DFT results

Task: estimate the r2SCAN+rVV10 result for monoclinic ordered Na0.5Li0.5BeN (P2/c, monoclinic).
Answer: calculated band gap E_g 0.00 eV

Task: estimate the r2SCAN+U result for monoclinic ThCoI4Br2 (C2/m, monoclinic).
Answer: net magnetic moment μ 0.00 μB/atom

Q: What does r2SCAN+U give for triclinic ordered K0.5Na0.5NiO2 (P-1, triclinic)?
A: The maximum magnetic moment on an individual atom is 1.01 μ_B, the saturation magnetisation μ_0M_s is 0.00 T and the FM stabilisation energy against the most favourable competing order is -4 meV per magnetic atom.

Q: What does r2SCAN+rVV10 give for orthorhombic SrSiAsP (I2_12_12_1, orthorhombic)?
A: The net magnetic moment μ is 0.00 μB/atom.

Task: estimate the r2SCAN+U fit to orders result for monoclinic TiCrSiO5 (C2/c, monoclinic) (transition: Néel).
Answer: θ_CW (fit to energies of magnetic configurations) -138 K

Q: What does r2SCAN give for tetragonal KCdInP2 (potassium cadmium indium phosphide) (I-4m2, tetragonal)?
A: The net magnetic moment μ is 0.00 μB/atom.

Q: What does G0W0@r2SCAN, before the exciton give for tetragonal CsNa2TaS4 (cesium sodium tantalum sulfide) (I-42m, tetragonal)?
A: The calculated G0W0 band gap without excitonic effects is 4.57 eV.

Task: estimate the r2SCAN+rVV10 result for tetragonal NaOH (I4/mmm, tetragonal).
Answer: calculated minimum direct band gap 3.52 eV

Task: estimate the PBEsol+DMFT at 600 K result for Cr3IrO8 (Cmmm) (double counting: following, kelvin: 600).
Answer: magnetic-ion contribution to the states at the poorer edge of the DMFT gap (0 if there is no gap or a wide band sets it) 0.0 % and mean persistent Cr moment (DMFT) 2.7 μ_B

Task: estimate the PBE result for cubic Gd-Mg-Cu-Au compound GdMgCuAu (F-43m, cubic).
Answer: mass per unit volume 9.06 g/cm^3, signed distance to the hull of all other phases (positive above) 61 meV atom⁻¹, cohesion energy 3.41 eV per atom and density of states at the Fermi energy 0.71 per eV per atom

Q: What does r2SCAN give for rock-salt LaO (Fm-3m, cubic)?
A: The mean atomic volume is 17.1 A^3/atom.

Q: What does r2SCAN+rVV10 give for monoclinic CdP8Te (P2, monoclinic)?
A: The mass per unit volume is 3.40 g/cm^3, the signed distance to the hull of all other phases (positive above) is 33 meV atom⁻¹ and the cohesion energy is 3.29 eV per atom.

Task: estimate the r2SCAN result for tetragonal Mg-Co-Ni-Ga compound MgCo2Ni2Ga3 (P4/mmm, tetragonal).
Answer: mass per unit volume 7.93 g/cm^3, cohesion energy 3.85 eV per atom and density of states at the Fermi energy 0.47 per eV per atom

Task: estimate the r2SCAN result for triclinic NaGe2MoO6 (P-1, triclinic).
Answer: net magnetic moment μ 0.00 μB/atom

Task: estimate the r2SCAN result for Ti2NbRh (P4/mmm).
Answer: mean atomic volume 15.9 A^3/atom

Q: What does r2SCAN+rVV10 give for PbThF6 (P31c)?
A: The ΔH_f is -3.73 eV per atom.